With DFT-r2SCAN, we obtain for BaAl4 (I4/mmm) a density of states within about 0.2 eV of the Fermi energy of 0.242 states/eV per atom.
With DFT-PBEsol, we obtain for zinc-blende tantalum(IV) carbide a density of states within about 0.2 eV of the Fermi energy of 0.360 states/eV per atom and a ⟨v<sub>F</sub>⟩ of 6.942 10⁵ m/s.
With DFT-PBEsol, we obtain for CaPd<sub>2</sub>Si<sub>2</sub> (I4/mmm) a density of states within about 0.2 eV of the Fermi energy of 0.514 states/eV per atom.
With DFT-PBEsol, we obtain for the (11-20) facet of CoAgCu<sub>2</sub> (P-6m2) (t<sub>film</sub> = 5.2 Å) a density of states within about 0.2 eV of the Fermi energy of 0.767 states/eV per atom and a largest atomic spin magnetic moment of 1.750 μ_B.
Calculations on the (11-20) facet of TiMoC<sub>2</sub> (R-3m) (t<sub>film</sub> = 9.1 Å) with DFT-PBEsol yield a density of states within about 0.2 eV of the Fermi energy of 0.425 states/eV per atom.
With r2SCAN+SOC, we obtain for the (11-20) surface of ZrWC2 (P-6m2) (7.7 Å film) a density of states within about 0.2 eV of the Fermi energy of 0.540 states/eV per atom.
With DFT (LDA), we obtain for the (100) surface of SiWO4 (Cmmm) (9.5 Å film) a density of states within about 0.2 eV of the Fermi energy of 0.119 states/eV per atom.
Calculations on the (0 1 0) facet of Hf<sub>2</sub>ZrWC<sub>4</sub> (C2/m) (t<sub>film</sub> = 4.8 Å) with DFT-r2SCAN yield a density of states within about 0.2 eV of the Fermi energy of 0.361 states/eV per atom.
With DFT (LDA), we obtain for AuAgSn<sub>2</sub> (P-3m1) a density of states within about 0.2 eV of the Fermi energy of 0.347 states/eV per atom and a ⟨v<sub>F</sub>⟩ of 10.86 10⁵ m/s.
Calculations on a (311) film of Au (about 12 Å thick, with Fe for the outermost Au) with DFT-PBE yield a density of states within about 0.2 eV of the Fermi energy of 0.788 states/eV per atom, a spin polarization ratio near the Fermi energy of -55.44 % and a largest atomic spin magnetic moment of 3.132 μ_B.
Calculations on Hf3S2Se2Te2 (C2/m) with vdW-DF2 yield a density of states within about 0.2 eV of the Fermi energy of 0.154 states/eV per atom.
With DFT-PBE, we obtain for the (1 0 0) facet of ordered W<sub>0.5</sub>Mo<sub>0.5</sub>Si<sub>2</sub> (C2/m) (t<sub>film</sub> = 11.7 Å) a density of states within about 0.2 eV of the Fermi energy of 0.368 states/eV per atom.
Calculations on the (0001) surface of hcp Ir (P63/mmc) (6.7 Å film) with vdW-DF-C09 yield a density of states within about 0.2 eV of the Fermi energy of 1.638 states/eV per atom.
Calculations on the (1 1 1) facet of NiAg<sub>3</sub> (Pm-3m) (t<sub>film</sub> = 4.5 Å) with WC (remark: doubtful) yield a density of states within about 0.2 eV of the Fermi energy of 0.675 states/eV per atom.
Calculations on L11 PtPd (R-3m) with DFT-PBEsol yield a density of states within about 0.2 eV of the Fermi energy of 1.837 states/eV per atom and a ⟨v<sub>F</sub>⟩ of 3.490 10⁵ m/s.
Calculations on the (110) surface of HfWTe8 (P422) (18.7 Å film) with DFT-PBE yield a density of states within about 0.2 eV of the Fermi energy of 0.339 states/eV per atom.